Relaxed structures from a DFT study of a vacancy of O next to a vacancy of O in ZrSiO4 (I41/amd)

They can include metastable forms, forms that only their symmetry keeps from distorting, and reference structures, such as a clean host or a free molecule. Many lattices were held, and may come from another functional. Learned potentials proposed many of the starting structures, and made any amorphous part.

A supercell with the defect (118 O, 30 Si and 30 Zr atoms, charge -1, net moment 1 μB), relaxed in HSE06:
178
Lattice="-9.9342 3.3114 -8.982 3.3114 9.9342 8.982 9.9342 -3.3114 -8.982" pbc="T T T"
O 0.011 0.446 -16.793
Si 0.013 1.666 -15.719
O -1.211 1.663 -14.644
O 1.225 1.667 -14.638
Zr -3.308 1.653 -14.215
O 3.3 -0.443 -13.803
O -0.006 3.762 -13.15
Zr 0.004 1.663 -12.729
O -4.523 1.654 -12.3
O -2.095 1.656 -12.303
O 2.074 1.663 -12.296
O 2.093 4.97 -11.652
Zr 6.628 -1.689 -11.226
Si -3.309 1.65 -11.214
Si 3.308 1.652 -11.234
Zr 0.001 4.972 -11.24
O -0.01 0.439 -10.806
O -6.613 2.869 -10.802
O -0.011 2.875 -10.808
O 3.31 7.068 -10.151
O 3.293 0.438 -10.145
O -3.311 2.874 -10.143
O 3.309 2.87 -10.149
Si 6.613 1.625 -9.746
Si -0.008 1.657 -9.729
Zr -3.302 4.96 -9.724
Zr 3.318 4.968 -9.736
O 5.403 -1.667 -9.301
O 7.842 -1.672 -9.303
O -5.397 4.97 -9.306
O -1.206 4.971 -9.318
O 1.226 4.969 -9.32
O 5.403 4.964 -9.311
O 5.396 1.619 -8.664
O 1.209 1.655 -8.654
O 1.221 8.277 -8.653
O -1.222 1.655 -8.645
Si 6.624 -1.665 -8.229
Zr -3.309 1.654 -8.182
Zr 3.3 1.655 -8.236
Si -6.617 4.968 -8.229
Si 0.011 4.967 -8.24
Zr 3.324 8.289 -8.233
O 3.31 -0.44 -7.813
O -3.276 3.764 -7.815
O 3.317 3.751 -7.816
O -3.275 6.189 -7.802
O 3.319 6.187 -7.818
O 0.017 3.749 -7.165
O 6.619 3.743 -7.161
O -6.619 3.751 -7.155
O -6.615 6.189 -7.157
O 0.013 6.186 -7.165
O 6.628 6.178 -7.152
O 6.622 -0.449 -7.149
Zr 6.622 1.648 -6.745
Zr -0.031 1.659 -6.729
Si -3.281 4.969 -6.722
Si 3.326 4.97 -6.742
Zr -0.001 8.275 -6.738
O -4.514 1.701 -6.289
O -2.102 1.694 -6.289
O 2.088 1.655 -6.319
O 4.525 1.656 -6.318
O 8.711 1.661 -6.328
O -4.526 8.28 -6.322
O -2.094 8.293 -6.323
O 2.098 8.279 -6.318
O 4.535 8.277 -6.318
O -4.514 4.962 -5.678
O 2.108 4.971 -5.663
O 4.533 4.968 -5.656
O 8.717 4.969 -5.656
O -2.052 4.953 -5.636
Si 9.931 1.668 -5.253
Si 3.305 1.656 -5.242
Zr -6.589 4.967 -5.222
Zr 0.034 4.962 -5.241
Zr 6.619 4.966 -5.238
Si -3.309 8.28 -5.234
Si 3.318 8.28 -5.242
Si -3.307 1.865 -5.12
O 0.002 0.44 -4.818
O 6.622 0.438 -4.821
O 0.006 2.873 -4.82
O 6.621 2.872 -4.821
O -6.626 7.07 -4.826
O -0.016 7.057 -4.824
O 6.629 7.058 -4.813
O 0.007 9.491 -4.82
O 3.311 0.44 -4.159
O 3.304 2.874 -4.163
O 9.931 2.884 -4.17
O 3.31 7.062 -4.163
O -3.318 9.514 -4.171
O 3.315 9.496 -4.162
O -3.287 7.088 -4.147
Zr 9.932 4.999 -3.755
Si 0.001 1.658 -3.741
Si 6.62 1.656 -3.743
Zr -3.231 4.886 -3.743
Zr 3.279 4.967 -3.733
Si -6.622 8.283 -3.746
Si 0 8.272 -3.743
Si 6.627 8.279 -3.74
O -5.434 4.942 -3.339
O 1.16 4.971 -3.334
O 5.396 4.965 -3.321
O 7.835 4.969 -3.322
O -1.215 1.653 -2.663
O 1.22 1.654 -2.665
O 5.404 1.656 -2.664
O 7.838 1.657 -2.665
O -5.411 8.285 -2.663
O -1.213 8.289 -2.664
O 1.221 8.27 -2.671
O 5.408 8.274 -2.662
O 7.843 8.295 -2.661
Si -0.211 4.966 -2.365
Zr -3.309 8.245 -2.264
Zr 3.313 1.652 -2.242
Si 6.615 4.966 -2.244
Zr 3.309 8.281 -2.248
O -3.301 3.708 -1.849
O 9.936 3.747 -1.833
O 3.303 3.75 -1.832
O -3.311 6.17 -1.807
O 3.304 6.183 -1.833
O 9.932 6.172 -1.825
O -3.306 10.366 -1.827
O 6.62 3.749 -1.164
O -0.04 3.76 -1.196
O -0.048 6.173 -1.194
O 6.623 6.185 -1.167
O 0.005 10.366 -1.161
Zr 0.002 1.689 -0.753
Si 3.302 4.967 -0.754
Zr -0.008 8.257 -0.757
Si 9.937 4.955 -0.747
Zr 6.623 8.282 -0.745
Si -3.302 11.579 -0.745
O 2.103 1.661 -0.331
O -2.095 8.275 -0.33
O 2.094 8.272 -0.333
O 4.526 8.278 -0.329
O -2.114 4.933 0.329
O 2.09 4.968 0.324
O 4.523 4.967 0.322
O 8.719 4.963 0.329
O -4.52 11.586 0.331
O -2.086 11.584 0.339
Zr -0.011 4.972 0.694
Si -3.311 8.275 0.745
Si 3.307 8.278 0.748
Zr 6.62 4.967 0.753
O 0.007 2.881 1.16
O -0.002 7.061 1.164
O 6.619 7.063 1.169
O 0.001 9.495 1.172
O 3.311 7.063 1.827
O 9.936 7.055 1.834
O 3.303 9.495 1.827
Zr 3.304 4.965 2.243
Si -0.001 8.281 2.245
Si 6.623 8.279 2.249
Zr -3.278 11.594 2.257
O 1.216 4.975 2.656
O 1.215 8.282 3.326
O 5.404 8.285 3.324
O 7.842 8.28 3.326
Zr 3.312 8.283 3.743
O 3.312 6.191 4.162
O -0.003 10.428 4.831
Zr 6.626 8.273 5.248
O 2.093 8.29 5.659
O 4.527 8.285 5.66
Si 3.31 8.289 6.739
O 3.314 9.504 7.818
